DFT results

compound & symmetry & system & method & remark & result \\
\hline
Mg-doped monoclinic HfO₂ (P21/c) with Mg on 3.12% of cation sites and charge-compensating vacancies on 1.56% of O sites & - & clamped to the polar phase's (001) plane at -3% biaxial strain, in its own lowest orientation, one quasi-random Hf31MgO63 cell & r2SCAN+rVV10 & - & crystallographic density 10.376 g/cm^3; effective infrared-active mode frequency 370 cm-1 \\
m-phase HfO₂ with P21/c symmetry & - & clamped to the polar phase's (111) plane at +2% biaxial strain, in its own lowest orientation & r2SCAN+rVV10 & - & crystallographic density 10.547 g/cm^3; effective infrared-active mode frequency 340 cm-1 \\
tetragonal P42/nmc HfO₂ with Ce substituting 6.25% of the cations & - & clamped to the polar phase's (001) plane at -3% biaxial strain, in its own lowest orientation, one quasi-random Hf30Ce2O64 cell & r2SCAN+rVV10 & - & crystallographic density 10.567 g/cm^3; effective infrared-active mode frequency 188 cm-1 \\
Al₂Ti & Cmmm, orthorhombic & antisite disorder, long-range order parameter -0.01, where 1 is ordered and 0 random & PBEsol & - & volumetric mass density 3.52 g/cm^3; volume dilatation referred to a perfect lattice of as many sites (uncertain by no less than 0.5 percentage points) 3.1 % \\
tetragonal Hf₀.₅Zr₀.₅O₂ (P42/nmc) whose cation sites are 6.25% La and 6.25% Al and whose O sites are 3.12% vacant for charge compensation & - & stress-free, one quasi-random Hf14Zr14La2Al2O62 cell & r2SCAN+rVV10 & the tetragonal cell is distorted, and is tetragonal only on average & crystallographic density 7.847 g/cm^3; effective infrared-active mode frequency 256 cm-1 \\
wurtzite GaN co-doped with Be (25% of cation sites) and Si (25% of cation sites) & - & stress-free, one quasi-random Ga24Be12Si12N48 cell & r2SCAN+rVV10 & - & crystallographic density 4.910 g/cm^3; effective polar phonon frequency perpendicular to the c axis 591 cm-1; c-axis effective polar phonon wavenumber 581 cm-1 \\
tetragonal (P42/nmc) ZrO2 with Si on 3.12% of the cation sites and uncompensated vacancies on 1.56% of the O sites & - & stress-free, one quasi-random Zr31SiO63 cell & r2SCAN+rVV10 & - & crystallographic density 6.018 g/cm^3; effective infrared-active mode frequency 232 cm-1 \\
solid Al2(C2H7N2)2(Me)4 (C2H7N2 has SMILES CN(C)[NH-]) & - & molecular crystal, space group P-1, 1 formula unit per primitive cell, hypothetical packing copied from the Ga analogue & rev-vdW-DF2 & - & dens. 1.066 g/cm^3; lowest zone-centre optical phonon wavenumber 50 cm-1 \\
La-substituted polar orthorhombic ZrO₂ with La on 6.25% of cation sites and 1.56% of the O sites vacant to compensate it & - & (001) film at -2% biaxial strain, one quasi-random Zr30La2O63 cell & r2SCAN+rVV10 & - & crystallographic density 6.201 g/cm^3; effective infrared-active mode frequency 297 cm-1 \\
titanium mononitride & Fm3̄m, cubic & randomly placed C atoms on N sites, 2.9 per 100 lattice sites, or 6% of the N sites & PBEsol & - & volumetric mass density 5.47 g/cm^3; volume dilatation referred to a perfect lattice of as many sites (uncertain by no less than 0.5 percentage points) 0.4 % \\
cobalt metal & P6₃/mmc, hexagonal & randomly placed interstitial H atoms, 6.2 per 100 lattice sites, begun with parallel moments & PBEsol & - & volumetric mass density 9.39 g/cm^3; volume dilatation referred to a perfect lattice of as many sites (uncertain by no less than 0.5 percentage points) 1.3 % \\
niobium disilicide & P6₂22, hexagonal & randomly placed interstitial O atoms, 3.2 per 100 lattice sites & PBEsol & - & volumetric mass density 5.67 g/cm^3; volume dilatation referred to a perfect lattice of as many sites (uncertain by no less than 0.5 percentage points) 1.8 % \\
Ba-doped monoclinic Hf₀.₇₅Zr₀.₂₅O₂ (P21/c) with Ba on 3.12% of cation sites and charge-compensating vacancies on 1.56% of O sites & - & stress-free, one quasi-random Hf23Zr8BaO63 cell & r2SCAN+rVV10 & - & crystallographic density 8.949 g/cm^3; effective infrared-active mode frequency 339 cm-1 \\
wurtzite Al₀.₆₇Sc₀.₃₃N co-doped with Mg (4.17% of cation sites) and Hf (4.17% of cation sites) & - & stress-free, one quasi-random Al28Sc16Hf2Mg2N48 cell & r2SCAN+rVV10 & - & crystallographic density 3.755 g/cm^3; effective polar phonon frequency perpendicular to the c axis 604 cm-1; c-axis effective polar phonon wavenumber 475 cm-1 \\
wurtzite AlN alloyed with La at 8.33% of cation sites, with La filling contiguous (0001) planes in turn & - & stress-free, Al44La4N48 cell & r2SCAN+rVV10 & - & crystallographic density 3.763 g/cm^3; effective polar phonon frequency perpendicular to the c axis 588 cm-1; c-axis effective polar phonon wavenumber 545 cm-1 \\
solid Sn(C10H22Se2)Cl4 (C10H22Se2 has SMILES CCCC[Se]CC[Se]CCCC) & - & molecular crystal, space group C2/c, 2 formula units per primitive cell & rev-vdW-DF2 & - & dens. 2.059 g/cm^3; cell edge length parallel to the unique axis 11.768 Å; lowest zone-centre optical phonon wavenumber 17 cm-1 \\
rhodium monosilicide & Pnma, orthorhombic & randomly placed interstitial O atoms, 3.0 per 100 lattice sites & PBEsol & many defects may have changed form on relaxing & volumetric mass density 7.91 g/cm^3; volume dilatation referred to a perfect lattice of as many sites (uncertain by no less than 0.5 percentage points) 2.5 % \\
solid-state Mo₂Cl₁₀ & - & molecular crystal, space group P-1, 1 formula unit per primitive cell & rev-vdW-DF2 & the crystal has an imaginary mode; the crystal's electronic state is unsure & dens. 3.054 g/cm^3 \\
HfO₂ with the monoclinic P21/c structure and dual cation substitution by La (6.25%) and Ta (6.25%) & - & clamped to the polar phase's (001) plane at -2% biaxial strain, in its own lowest orientation, one quasi-random Hf28La2Ta2O64 cell & r2SCAN+rVV10 & - & crystallographic density 10.166 g/cm^3; effective infrared-active mode frequency 339 cm-1 \\
niobium trialuminide & I4/mmm, tetragonal & randomly placed interstitial O atoms, D022 structure, 3.1 per 100 lattice sites & PBEsol & - & volumetric mass density 4.59 g/cm^3; volume dilatation referred to a perfect lattice of as many sites (uncertain by no less than 0.5 percentage points) 1.5 % \\
polar orthorhombic (Pca21) Hf₀.₅Zr₀.₅O₂ & - & (101) film at +3% biaxial strain, one quasi-random Hf16Zr16O64 cell & r2SCAN+rVV10 & - & crystallographic density 7.992 g/cm^3; effective infrared-active mode frequency 269 cm-1 \\
monoclinic (P21/c) Hf0.75Zr0.25O2 with Ga on 6.25% of the cation sites and compensating vacancies on 1.56% of the O sites & - & stress-free, one quasi-random Hf23Zr7Ga2O63 cell & r2SCAN+rVV10 & - & crystallographic density 8.909 g/cm^3; effective infrared-active mode frequency 343 cm-1 \\
Hf₀.₅Zr₀.₅O₂:Ce (6.25 cat%) in the monoclinic P21/c phase & - & clamped to the polar phase's (001) plane at +1% biaxial strain, in its own lowest orientation, one quasi-random Hf15Zr15Ce2O64 cell & r2SCAN+rVV10 & - & crystallographic density 7.870 g/cm^3; effective infrared-active mode frequency 330 cm-1 \\
nickel monosilicide & Pnma, orthorhombic & randomly placed Si vacancies, 3.1 per 100 lattice sites, or 6% of the Si sites & PBEsol & a cell changed shape, which a film might not allow & volumetric mass density 6.08 g/cm^3; volume dilatation referred to a perfect lattice of as many sites (uncertain by no less than 0.5 percentage points) -1.9 % \\